surface reaction MoOCl₄_ads → MoCl₄_ads + O_ads on Mo(110) with 5.3 × 10¹⁴ cm⁻² of preadsorbed H, supercell area of 1.12 nm² / optB88-vdW//rev-vdW-DF2 (remark: the same calculation in rev-vdW-DF2 missed its lab check on clean surfaces' barriers; the saddle has no imaginary mode on a rigid slab; the top lies below the separated reactants or products) / energy of the transition state relative to the gas-phase reactant: -5.79 eV / energy of the transition state less that on the clean surface, both relative to the gas: 0.07 eV
the reaction CO* → C* + O* on Rh(111) precovered with 4.0 CHC per nm², 1.01 nm² cell / rev-vdW-DF2 (remark: this method missed its lab check on clean surfaces' barriers; the barrier may be too high, as the path starts above the reactants' lowest state; the surface itself rearranges; the layer rearranges into a higher form than its reference, and a lower one may exist) / energy of the transition state relative to the gas-phase reactant: 1.33 eV / energy of the transition state less that on the clean surface, both relative to the gas: 0.64 eV